Relaxed structures from a DFT study of an ordered alloy with Ir on 1 of 16 Cu sites in Cu (Fm-3m); neutral Cu15Ir cell of symmetry Im-3m, in tension along [110]

They can include metastable forms, forms that only their symmetry keeps from distorting, and reference structures, such as a clean host or a free molecule. Many lattices were held, and may come from another functional.

The crystal with its guest (Cu15Ir), relaxed in r2SCAN with the lattice free:
{"group": "Im-3m", "cell": {"a": 7.192}, "sites": [["Cu", "6b", 0, 0, 0.5], ["Cu", "24h", 0, 0.2524, 0.2524], ["Ir", "2a", 0, 0, 0]]}

The crystal with its guest (Cu15Ir), relaxed in r2SCAN with its tensile strain held at 1% and its other strains free:
{"group": "Fmmm", "cell": {"a": 7.133, "b": 10.186, "c": 10.273}, "sites": [["Cu", "4b", 0, 0, 0.5], ["Cu", "8c", 0, 0.25, 0.25], ["Cu", "8h", 0, 0.2478, 0.5], ["Cu", "8i", 0, 0, 0.2517], ["Cu", "32p", 0.2474, 0.1262, 0.3737], ["Ir", "4a", 0, 0, 0]]}

The crystal with its guest (Cu15Ir), relaxed in r2SCAN with its tensile strain held at 2.5% and its other strains free:
{"group": "Fmmm", "cell": {"a": 7.039, "b": 10.215, "c": 10.425}, "sites": [["Cu", "4b", 0, 0, 0.5], ["Cu", "8c", 0, 0.25, 0.25], ["Cu", "8h", 0, 0.2482, 0.5], ["Cu", "8i", 0, 0, 0.2507], ["Cu", "32p", 0.2469, 0.1262, 0.3736], ["Ir", "4a", 0, 0, 0]]}

The crystal with its guest (Cu15Ir), relaxed in r2SCAN with its tensile strain held at 5% and its other strains free:
{"group": "Fmmm", "cell": {"a": 6.866, "b": 10.272, "c": 10.679}, "sites": [["Cu", "4b", 0, 0, 0.5], ["Cu", "8c", 0, 0.25, 0.25], ["Cu", "8h", 0, 0.249, 0.5], ["Cu", "8i", 0, 0, 0.2488], ["Cu", "32p", 0.246, 0.1263, 0.3733], ["Ir", "4a", 0, 0, 0]]}

The crystal with its guest (Cu15Ir), relaxed in r2SCAN with its tensile strain held at 6.25% and its other strains free:
{"group": "Fmmm", "cell": {"a": 6.771, "b": 10.311, "c": 10.807}, "sites": [["Cu", "4b", 0, 0, 0.5], ["Cu", "8c", 0, 0.25, 0.25], ["Cu", "8h", 0, 0.2495, 0.5], ["Cu", "8i", 0, 0, 0.2478], ["Cu", "32p", 0.2454, 0.1263, 0.3732], ["Ir", "4a", 0, 0, 0]]}

The crystal with its guest (Cu15Ir), relaxed in r2SCAN with its tensile strain held at 10% and its other strains free:
{"group": "Fmmm", "cell": {"a": 6.428, "b": 10.491, "c": 11.188}, "sites": [["Cu", "4b", 0, 0, 0.5], ["Cu", "8c", 0, 0.25, 0.25], ["Cu", "8h", 0, 0.2484, 0], ["Cu", "8i", 0, 0, 0.2453], ["Cu", "32p", 0.243, 0.1264, 0.373], ["Ir", "4a", 0, 0, 0]]}

The crystal with its guest (Cu15Ir), relaxed in r2SCAN with its tensile strain held at 8.75% and its other strains free:
{"group": "Fmmm", "cell": {"a": 6.559, "b": 10.412, "c": 11.061}, "sites": [["Cu", "4b", 0, 0, 0.5], ["Cu", "8c", 0, 0.25, 0.25], ["Cu", "8h", 0, 0.2493, 0], ["Cu", "8i", 0, 0, 0.246], ["Cu", "32p", 0.2439, 0.1264, 0.373], ["Ir", "4a", 0, 0, 0]]}

The crystal with its guest (Cu15Ir), relaxed in r2SCAN with its tensile strain held at 8.12% and its other strains free:
{"group": "Fmmm", "cell": {"a": 6.619, "b": 10.38, "c": 10.997}, "sites": [["Cu", "4b", 0, 0, 0.5], ["Cu", "8c", 0, 0.25, 0.25], ["Cu", "8h", 0, 0.2496, 0], ["Cu", "8i", 0, 0, 0.2465], ["Cu", "32p", 0.2443, 0.1263, 0.373], ["Ir", "4a", 0, 0, 0]]}

The crystal with its guest (Cu15Ir), relaxed in r2SCAN with its tensile strain held at 7.5% and its other strains free:
{"group": "Fmmm", "cell": {"a": 6.67, "b": 10.357, "c": 10.934}, "sites": [["Cu", "4b", 0, 0, 0.5], ["Cu", "8c", 0, 0.25, 0.25], ["Cu", "8h", 0, 0.2499, 0], ["Cu", "8i", 0, 0, 0.2469], ["Cu", "32p", 0.2447, 0.1263, 0.3731], ["Ir", "4a", 0, 0, 0]]}

The crystal with its guest (Cu15Ir), relaxed in PBEsol with the lattice free:
{"group": "Im-3m", "cell": {"a": 7.17}, "sites": [["Cu", "6b", 0, 0, 0.5], ["Cu", "24h", 0, 0.2523, 0.2523], ["Ir", "2a", 0, 0, 0]]}

The crystal with its guest (Cu15Ir), relaxed in PBEsol with its tensile strain held at 1% and its other strains free:
{"group": "Fmmm", "cell": {"a": 7.109, "b": 10.155, "c": 10.242}, "sites": [["Cu", "4b", 0, 0, 0.5], ["Cu", "8c", 0, 0.25, 0.25], ["Cu", "8h", 0, 0.248, 0.5], ["Cu", "8i", 0, 0, 0.2516], ["Cu", "32p", 0.2474, 0.1262, 0.3738], ["Ir", "4a", 0, 0, 0]]}

The crystal with its guest (Cu15Ir), relaxed in PBEsol with its tensile strain held at 2.5% and its other strains free:
{"group": "Fmmm", "cell": {"a": 7.019, "b": 10.179, "c": 10.394}, "sites": [["Cu", "4b", 0, 0, 0.5], ["Cu", "8c", 0, 0.25, 0.25], ["Cu", "8h", 0, 0.2483, 0.5], ["Cu", "8i", 0, 0, 0.2506], ["Cu", "32p", 0.2471, 0.1262, 0.3736], ["Ir", "4a", 0, 0, 0]]}

The crystal with its guest (Cu15Ir), relaxed in PBEsol with its tensile strain held at 5% and its other strains free:
{"group": "Fmmm", "cell": {"a": 6.85, "b": 10.23, "c": 10.648}, "sites": [["Cu", "4b", 0, 0, 0.5], ["Cu", "8c", 0, 0.25, 0.25], ["Cu", "8h", 0, 0.249, 0.5], ["Cu", "8i", 0, 0, 0.2488], ["Cu", "32p", 0.2462, 0.1262, 0.3734], ["Ir", "4a", 0, 0, 0]]}

The crystal with its guest (Cu15Ir), relaxed in PBEsol with its tensile strain held at 10% and its other strains free:
{"group": "Fmmm", "cell": {"a": 6.426, "b": 10.433, "c": 11.155}, "sites": [["Cu", "4a", 0, 0, 0], ["Cu", "8c", 0, 0.25, 0.25], ["Cu", "8h", 0, 0.2484, 0.5], ["Cu", "8i", 0, 0, 0.2549], ["Cu", "32p", 0.2431, 0.1264, 0.127], ["Ir", "4b", 0, 0, 0.5]]}

The crystal with its guest (Cu15Ir), relaxed in PBEsol with its tensile strain held at 6.25% and its other strains free:
{"group": "Fmmm", "cell": {"a": 6.759, "b": 10.267, "c": 10.774}, "sites": [["Cu", "4b", 0, 0, 0.5], ["Cu", "8c", 0, 0.25, 0.25], ["Cu", "8h", 0, 0.2495, 0.5], ["Cu", "8i", 0, 0, 0.2478], ["Cu", "32p", 0.2456, 0.1262, 0.3733], ["Ir", "4a", 0, 0, 0]]}

The crystal with its guest (Cu15Ir), relaxed in PBEsol with its tensile strain held at 8.75% and its other strains free:
{"group": "Fmmm", "cell": {"a": 6.552, "b": 10.359, "c": 11.028}, "sites": [["Cu", "4a", 0, 0, 0], ["Cu", "8c", 0, 0.25, 0.25], ["Cu", "8h", 0, 0.2493, 0.5], ["Cu", "8i", 0, 0, 0.2541], ["Cu", "32p", 0.2441, 0.1263, 0.1269], ["Ir", "4b", 0, 0, 0.5]]}

The crystal with its guest (Cu15Ir), relaxed in PBEsol with its tensile strain held at 8.12% and its other strains free:
{"group": "Fmmm", "cell": {"a": 6.608, "b": 10.332, "c": 10.964}, "sites": [["Cu", "4a", 0, 0, 0], ["Cu", "8c", 0, 0.25, 0.25], ["Cu", "8h", 0, 0.2496, 0.5], ["Cu", "8i", 0, 0, 0.2536], ["Cu", "32p", 0.2445, 0.1263, 0.1269], ["Ir", "4b", 0, 0, 0.5]]}

The crystal with its guest (Cu15Ir), relaxed in PBEsol with its tensile strain held at 7.5% and its other strains free:
{"group": "Fmmm", "cell": {"a": 6.659, "b": 10.308, "c": 10.901}, "sites": [["Cu", "4b", 0, 0, 0.5], ["Cu", "8c", 0, 0.25, 0.25], ["Cu", "8h", 0, 0.2499, 0], ["Cu", "8i", 0, 0, 0.2468], ["Cu", "32p", 0.2448, 0.1263, 0.3732], ["Ir", "4a", 0, 0, 0]]}

The crystal with its guest (Cu15Ir), relaxed in RPBE with the lattice free:
{"group": "Im-3m", "cell": {"a": 7.378}, "sites": [["Cu", "6b", 0, 0, 0.5], ["Cu", "24h", 0, 0.2515, 0.2515], ["Ir", "2a", 0, 0, 0]]}

The crystal with its guest (Cu15Ir), relaxed in RPBE with its tensile strain held at 1% and its other strains free:
{"group": "Fmmm", "cell": {"a": 7.319, "b": 10.45, "c": 10.539}, "sites": [["Cu", "4a", 0, 0, 0], ["Cu", "8c", 0, 0.25, 0.25], ["Cu", "8h", 0, 0.2487, 0], ["Cu", "8i", 0, 0, 0.2492], ["Cu", "32p", 0.2482, 0.1258, 0.1258], ["Ir", "4b", 0, 0, 0.5]]}

The crystal with its guest (Cu15Ir), relaxed in RPBE with its tensile strain held at 2.5% and its other strains free:
{"group": "Fmmm", "cell": {"a": 7.228, "b": 10.472, "c": 10.695}, "sites": [["Cu", "4a", 0, 0, 0], ["Cu", "8c", 0, 0.25, 0.25], ["Cu", "8h", 0, 0.249, 0], ["Cu", "8i", 0, 0, 0.2501], ["Cu", "32p", 0.2479, 0.1258, 0.1259], ["Ir", "4b", 0, 0, 0.5]]}

The crystal with its guest (Cu15Ir), relaxed in RPBE with its tensile strain held at 5% and its other strains free:
{"group": "Fmmm", "cell": {"a": 7.061, "b": 10.524, "c": 10.956}, "sites": [["Cu", "4a", 0, 0, 0], ["Cu", "8c", 0, 0.25, 0.25], ["Cu", "8h", 0, 0.2497, 0], ["Cu", "8i", 0, 0, 0.2518], ["Cu", "32p", 0.247, 0.1258, 0.1261], ["Ir", "4b", 0, 0, 0.5]]}

The crystal with its guest (Cu15Ir), relaxed in RPBE with its tensile strain held at 10% and its other strains free:
{"group": "Fmmm", "cell": {"a": 6.643, "b": 10.707, "c": 11.478}, "sites": [["Cu", "4a", 0, 0, 0], ["Cu", "8c", 0, 0.25, 0.25], ["Cu", "8h", 0, 0.248, 0.5], ["Cu", "8i", 0, 0, 0.255], ["Cu", "32p", 0.2443, 0.126, 0.1264], ["Ir", "4b", 0, 0, 0.5]]}

The crystal with its guest (Cu15Ir), relaxed in RPBE with its tensile strain held at 6.25% and its other strains free:
{"group": "Fmmm", "cell": {"a": 6.972, "b": 10.555, "c": 11.087}, "sites": [["Cu", "4a", 0, 0, 0], ["Cu", "8c", 0, 0.25, 0.25], ["Cu", "8h", 0, 0.2498, 0.5], ["Cu", "8i", 0, 0, 0.2527], ["Cu", "32p", 0.2465, 0.1258, 0.1261], ["Ir", "4b", 0, 0, 0.5]]}

The crystal with its guest (Cu15Ir), relaxed in RPBE with its tensile strain held at 8.75% and its other strains free:
{"group": "Fmmm", "cell": {"a": 6.766, "b": 10.642, "c": 11.348}, "sites": [["Cu", "4a", 0, 0, 0], ["Cu", "8c", 0, 0.25, 0.25], ["Cu", "8h", 0, 0.2487, 0.5], ["Cu", "8i", 0, 0, 0.2542], ["Cu", "32p", 0.2452, 0.1259, 0.1263], ["Ir", "4b", 0, 0, 0.5]]}

The crystal with its guest (Cu15Ir), relaxed in RPBE with its tensile strain held at 7.5% and its other strains free:
{"group": "Fmmm", "cell": {"a": 6.872, "b": 10.594, "c": 11.217}, "sites": [["Cu", "4a", 0, 0, 0], ["Cu", "8c", 0, 0.25, 0.25], ["Cu", "8h", 0, 0.2493, 0.5], ["Cu", "8i", 0, 0, 0.2535], ["Cu", "32p", 0.2458, 0.1259, 0.1262], ["Ir", "4b", 0, 0, 0.5]]}
